Computed values

Task: estimate the r²SCAN ΔSCF on r²SCAN+rVV10 geometries result for a surface Zr atom (bonded to 6 O, and to N of the adsorbate; 1.5 Å below the adsorbate-free surface's top heavy atom; one of 2 alike) beside intact adsorbed HfCp(NMe2)3 on hydroxylated monoclinic ZrO2(-111), with 4.5 bridging OH per nm² (coverage 0.75 per nm²) (remark: its lab check passed, but had no case like this; partly dissociated, with a bond stretched by over 18%; at best metastable, as a reacted form is lower; a bond of the surface opens; less sure for a transition metal in a compound).
Answer: initial-state part of the Zr 3d5/2 shift (relative to the substrate's own line) 0.01 eV

Task: estimate the r²SCAN ΔSCF on r²SCAN+rVV10 geometries result for a Zr atom (in Cl3Zr; bonded to 3 Cl, and to 3 O of the surface) of the adsorbed product of the step O-H* + ZrCl4 → O-ZrCl3* + HCl on hydroxylated hexagonal La2O3(0001), with 10.0 OH per nm² (coverage 0.83 per nm²) (remark: not checked against measurements; one of several forms of this termination; the surface is metastable, as it has a lower form; the product may have lower forms; less sure for a transition metal in a compound).
Answer: initial-state part of the Zr 3d5/2 shift (relative to Zr bonded to 4 Cl in gaseous ZrCl4) -2.75 eV